## Ag₃Au₈ (space group #12)
optB86b-vdW results
density of states within about 0.4 eV of the Fermi level: 0.272 states/eV per atom

## InLa₄Mg₃Zn₄ (space group #6), in the La₄Zn₄Al₃In lattice
HISS results
density of states within about 0.4 eV of the Fermi level: 0.569 states/eV per atom

## Fe₂Mo (space group #194), ε_biax = +1.5% in the (112̄0) plane
MS2 results
density of states within about 0.4 eV of the Fermi level: 0.998 states/eV per atom
spin polarisation near the Fermi level: 0.33 %
largest spin moment on one atom: 1.614 μB

## UNi2B2C (space group I4/mmm), +2.25% uniaxial strain along [110]
BEEF-vdW results
density of states within about 0.4 eV of the Fermi level: 0.964 states/eV per atom
largest spin moment on one atom: 1.580 μB

## C₈H₈O₂Te₂ (space group #2), P = 1.5 GPa
optB88-vdW results
density of states within about 0.4 eV of the Fermi level: 0.094 states/eV per atom

## Cu₃Hf₈Ni (space group #123)
TM results
density of states within about 0.4 eV of the Fermi level: 0.631 states/eV per atom

## TaNiPt (space group C2/m)
optPBE-vdW results
density of states within about 0.4 eV of the Fermi level: 0.479 states/eV per atom

## C₆Si₃Ti₂V (space group #156), P = 2 GPa
WC results
density of states within about 0.4 eV of the Fermi level: 0.305 states/eV per atom

## CS₂Sc₄Se (space group #69)
r²SCAN+D3(BJ)-ATM results
density of states within about 0.4 eV of the Fermi level: 0.353 states/eV per atom

## FePdPt₄Sb (space group #123)
PBEsol results
density of states within about 0.4 eV of the Fermi level: 0.602 states/eV per atom
largest spin moment on one atom: 3.294 μB

## Ge₂Pb₇Sn₃ (space group #156)
LDA results
density of states within about 0.4 eV of the Fermi level: 0.261 states/eV per atom

## ZrNbSe3Te (space group Pm)
HSE06 results
density of states within about 0.4 eV of the Fermi level: 0.411 states/eV per atom

## PtS₈Sn₂V (space group #10)
SCAN+rVV10 results
density of states within about 0.4 eV of the Fermi level: 0.276 states/eV per atom
spin polarisation near the Fermi level: 54.33 %
largest spin moment on one atom: 1.327 μB

## Y10CdAg (space group Cmmm)
HSE06 results
density of states within about 0.4 eV of the Fermi level: 1.230 states/eV per atom

## Ag₇AuCa₂P₄ (space group #6), ε_biax = -1.2% in the (001) plane
r²SCAN results
density of states within about 0.4 eV of the Fermi level: 0.153 states/eV per atom
energy relative to the unstrained cell: 2.515 meV/atom
mean in-plane stress, positive in tension: -1.687 GPa

## Ca₂Cu (space group #62)
PBEsol+D3(BJ) results
density of states within about 0.4 eV of the Fermi level: 0.711 states/eV per atom

## AgCaSi₂Zn (space group #5)
r²SCAN results
density of states within about 0.4 eV of the Fermi level: 0.197 states/eV per atom
energy relative to the I-4m2 order: -2.150 meV/atom

## Ni4AgPdSn8 (space group C2/m), -3% biaxial strain in the (001) plane, other dimensions held
HISS results
density of states within about 0.4 eV of the Fermi level: 0.230 states/eV per atom
energy relative to the unstrained cell: 29.14 meV/atom
mean in-plane stress, positive in tension: -8.815 GPa

## Au₄BaPb₄Sr₃ (space group #12)
PBEsol results
density of states within about 0.4 eV of the Fermi level: 0.474 states/eV per atom

## LaIrSbO6 (space group P-31m)
MS1 results
density of states within about 0.4 eV of the Fermi level: 0.273 states/eV per atom
spin polarisation near the Fermi level: -57.80 %
largest spin moment on one atom: 0.640 μB

## Si₄Ti₃V₂ (space group #14)
r²SCAN results
density of states within about 0.4 eV of the Fermi level: 0.469 states/eV per atom

## Cd₄Cu₂OS₅ (space group #12), P = 10 GPa
HSE06 results
density of states within about 0.4 eV of the Fermi level: 0.109 states/eV per atom

## Ni₁₀Se₄SiSn (space group #65)
rev-vdW-DF2 results
density of states within about 0.4 eV of the Fermi level: 0.614 states/eV per atom

## Bi₂Ti (space group #62), in the HfBi₂ lattice
PBEsol results
density of states within about 0.4 eV of the Fermi level: 0.738 states/eV per atom